First-principles data

At the ωB97M-V//ωB97X-D3(BJ) level, the gas-phase dissociation BH(NEt2)⁻ → BH + NEt2⁻ (remark: not checked against measurements; the ion is at best metastable) shows a dissociation energy at 0 K of 3.85 eV.

According to ωB97M-V//ωB97X-D3(BJ), the gas-phase dissociation InMe(CF3)⁺ → In(CF3) + CH3⁺ (remark: not checked against measurements) has a dissociation energy at 0 K of 3.92 eV.

At the ωB97M-V//ωB97X-D3(BJ) level, the gas-phase dissociation CoCp(CO)2⁻ → CoCp(CO)⁻ + CO (remark: not checked against measurements; unsure, as CCSD(T) disagrees; the double hybrid and the other functionals disagree; spin-contaminated) shows a dissociation energy at 0 K of 0.82 eV.

At the ωB97M-V//ωB97X-D3(BJ) level, the gas-phase dissociation MoCp2Br⁺ → MoCp2 + Br⁺ (remark: not checked against measurements; a ground state's spin is unsure) shows a dissociation energy at 0 K of 8.26 eV.

According to ωB97M-V//ωB97X-D3(BJ), the gas-phase dissociation IrCp(CO)⁻ → IrCp⁻ + CO (remark: not checked against measurements) has a dissociation energy at 0 K of 3.20 eV.

At the ωB97M-V//ωB97X-D3(BJ) level, the gas-phase dissociation GeMe2(NH2)⁺ → GeMe2⁺ + NH2 (remark: not checked against measurements) shows a dissociation energy at 0 K of 4.39 eV.

At the ωB97M-V//ωB97X-D3(BJ) level, the gas-phase dissociation HfPhCl3⁻ → HfPhCl2 + Cl⁻ (remark: not checked against measurements) shows a dissociation energy at 0 K of 2.79 eV.

According to ωB97M-V//ωB97X-D3(BJ), the gas-phase fragmentation [FeCl(CO)2]⁺ → [FeCl(CO)]⁺ + CO (remark: not checked against measurements) has a dissociation energy at 0 K of 1.07 eV.

At the ωB97M-V//ωB97X-D3(BJ) level, the gas-phase reaction Rh(CO)(NH3)⁻ → Rh(NH3)⁻ + CO (remark: not checked against measurements; unsure, as CCSD(T) disagrees) shows a dissociation energy at 0 K of 2.87 eV.

At the ωB97M-V//ωB97X-D3(BJ) level, the gas-phase dissociation SbH2(SiH3)⁺ → SbH(SiH3)⁺ (rearranged) + H (remark: not checked against measurements) shows a dissociation energy at 0 K of 2.32 eV.

At the ωB97M-V//ωB97X-D3(BJ) level, the gas-phase dissociation PhCN⁻ → C7H4N⁻ (SMILES N#Cc1[c]cccc1) + H (parent molecule: benzonitrile) (remark: not checked against measurements) shows a dissociation energy at 0 K of 2.99 eV.

According to ωB97M-V//ωB97X-D3(BJ), the gas-phase dissociation Si(OMe)2(OEt)⁺ → Si(OMe)(OEt)⁺ + OCH3 (remark: not checked against measurements) has a dissociation energy at 0 K of 5.23 eV.